At the r2SCAN level, orthorhombic intermetallic Ba₄PdAu₃ (Pmm2, No. 25) shows a calculated band gap with SOC of 0.00 eV.

According to r²SCAN+rVV10, tetragonal MgSn₃Te₄ (magnesium tin telluride) (P4/mmm, No. 123) has a calculated band gap with SOC of 0.00 eV.

At the r2SCAN level, tetragonal intermetallic TiCo₂Ir (P4/mmm, No. 123) shows a calculated band gap with SOC of 0.00 eV.

At the HSE06 level, orthorhombic PdPt₃Si₂ (palladium platinum silicide) (Pmc2₁, No. 26) shows a calculated band gap with SOC of 0.00 eV.

At the r2SCAN level, hexagonal YPt₆B₂ (yttrium platinum boride) (P6/mmm, No. 191) shows a calculated band gap with SOC of 0.00 eV.

At the r2SCAN level, Sc5Ga2Te2 (Cmce) shows a calculated band gap with SOC of 0.00 eV.

At the HSE06 level, triclinic intermetallic Mg₂SnBi (P1, No. 1) shows a calculated band gap with SOC of 0.00 eV.

At the r2SCAN level, tetragonal intermetallic SrPdPtAl₂ (P4/nmm, No. 129) shows a calculated band gap with SOC of 0.00 eV.

According to r²SCAN+rVV10, tetragonal La₈Bi₅As (lanthanum bismuth arsenide) (I4̄, No. 82) has a calculated band gap with SOC of 0.00 eV.

At the r2SCAN level, monoclinic Ag₃IF₃ (C2/m, No. 12) shows a calculated band gap with SOC of 0.00 eV.

According to HSE06, rhombohedral PdPtTe₃ (palladium platinum telluride) (R3̄, No. 148) has a calculated band gap with SOC of 0.00 eV.

According to r2SCAN, hexagonal intermetallic Co₃Ni₃Ir (P6₃/m, No. 176) has a calculated band gap with SOC of 0.00 eV.

According to r2SCAN, Y3HfPd12 (P4/mmm) has a calculated band gap with SOC of 0.00 eV.

According to r²SCAN+rVV10, orthorhombic SrLa₄Te₆ (strontium lanthanum telluride) (Cmcm, No. 63) has a calculated band gap with SOC of 0.00 eV.

According to r2SCAN, CaTaRh (P4/nmm) has a calculated band gap with SOC of 0.00 eV.

At the r²SCAN+U level, tetragonal Fr₂PuO₅ (francium plutonium oxide) (P4/mmm, No. 123) shows a calculated band gap with SOC of 0.00 eV.